Simulation summary

Q: What does DFT (r2SCAN) give for La8Si5As in I-4?
A: The ⟨q_Bader⟩(La) is 1.39 e, the ⟨q_Bader⟩(Si) is -1.87 e and the ⟨q_Bader⟩(As) is -1.74 e.

Task: estimate the DFT (r2SCAN) result for Ba4RhO6 in I4/mmm.
Answer: saturation magnetisation μ_0M_s 0.065 T and spin polarization at the Fermi level -83 %

Q: What does DFT (r2SCAN) give for HfNb15 in Pm-3m?
A: The mean Bader atomic volume of hafnium is 16.6 Å^3 and the mean Bader atomic volume of niobium is 18.4 Å^3.

Task: estimate the DFT (r2SCAN) result for Bi14O20(SO4) in Cm.
Answer: conduction-band effective mass 0.80 m_0

Task: estimate the r2SCAN+rVV10 result for C10H12O4N2 in P-1.
Answer: carbon 2p occupation number per atom 2.6, C 2p-band center vs. VBM (occupied states) -4.94 eV, hydrogen 1s occupation number per atom 0.6, H 1s-band center vs. VBM (occupied states) -6.11 eV, oxygen 2p occupation number per atom 4.5 and O 2p-band center vs. VBM (occupied states) -3.99 eV

Task: estimate the hybrid DFT (HSE06) result for C5H6AgNO3 in P2_1/c.
Answer: calculated direct band gap 4.87 eV and bandgap calculated with spin–orbit coupling (SOC) 4.83 eV

Task: estimate the hybrid DFT (HSE06) result for TbErGeBr2 in P3m1 (remark: 4f levels left out).
Answer: calculated direct band gap 0.89 eV

Q: What does DFT (r2SCAN) give for Sc2Rh5BeB2 in P4/mbm?
A: The reflectance at 450 nm is 46 %, the reflectance at 550 nm is 49 %, the reflectance at 633 nm is 49 % and the reflectance at 650 nm is 49 %.

Task: estimate the DFT (r2SCAN) result for V5W5Cr2 in C2/m.
Answer: electronic density of states at the Fermi level N(EF) 0.64 per eV per atom

Task: estimate the DFT (r2SCAN) result for CaAcRhZn in Amm2.
Answer: Rh–Zn nearest-neighbor distance 2.63 angstrom, Ac–Rh nearest-neighbor distance 3.09 angstrom and Ca–Zn nearest-neighbor distance 3.10 angstrom

Task: estimate the DFT (r2SCAN) result for RuPdGa2 in P4/mmm.
Answer: interband imaginary permittivity ε″ at 3 eV 12 and interband imaginary permittivity ε″ at 5 eV 7.1

Q: What does hybrid DFT (HSE06) give for K2Cu2ThSe4 in C2/m?
A: The calculated band-gap energy is 1.55 eV.

Task: estimate the DFT (r2SCAN) result for YSeF in P4/nmm.
Answer: hole effective mass in the ab plane 0.41 m_0 and mh* along c 8.3 m_0

Q: What does DFT (r2SCAN) give for CaCuAg in P2_1/c?
A: The lightness in the CIE L*a*b* color space is 85, the CIE a* is 0.00, the b* coordinate in CIELAB colour space is 9 and the metric chroma C*ab is 9.

Q: What does hybrid DFT (HSE06) give for Sr2NbO3N in Cmcm?
A: The calculated band-gap energy is 1.52 eV.

Task: estimate the DFT (r2SCAN) result for Cs3Ba(AsO4)2 in C2/m.
Answer: arsenic 4p occupation number per atom 1.2, As 4p-band center vs. VBM (occupied states) -3.64 eV, oxygen 2p occupation number per atom 5.0 and O 2p-band center vs. VBM (occupied states) -1.49 eV

Q: What does DFT (r2SCAN) give for Zr4NiGa3 in Pmm2?
A: The elastic modulus c44 is 59.9 GPa, the elastic modulus c55 is 65.4 GPa and the elastic modulus c66 is 118 GPa.

Task: estimate the DFT (r2SCAN) result for NbV2C2 in R-3m.
Answer: N_4d(EF) of Nb in states/(eV·Nb atom) 0.33, N_3d(EF) of V in states/(eV·V atom) 0.93 and N_2p(EF) of C in states/(eV·C atom) 0.096

Q: What does DFT (r2SCAN) give for SrCuInS3 in Cmcm?
A: The a-axis electron effective mass is 0.24 m_0, the electron effective mass along the b axis is 0.30 m_0 and the effective mass of electrons along the crystallographic c axis is 0.35 m_0.

Q: What does DFT (r2SCAN) give for Cu6Zn6Sn in Immm?
A: The mean atomic volume is 13.8 Å3/atom.

Task: estimate the DFT (r2SCAN) result for Sc3Hf3NbN8 in R-3m.
Answer: spectral position of the reflectivity minimum 670 nm and reflectance at the dip 4 %

Q: What does DFT (r2SCAN) give for YO(OH) in P21/m?
A: The bulk elastic modulus is 116 GPa.

Q: What does DFT (r2SCAN) give for Sc2IrPtIn4 in Amm2?
A: The bulk elastic modulus is 100 GPa.

Task: estimate the DFT (r2SCAN) result for Ti3CrPd12 in P4/mmm.
Answer: electronic density of states at the Fermi level N(EF) 0.45 per eV per atom